DFT results

ordered PtSSe0.8Te0.2 (P3m1, #156) by r2SCAN+D3(BJ)-ATM → density of states within about 0.4 eV of the Fermi level 0.214 states/eV per atom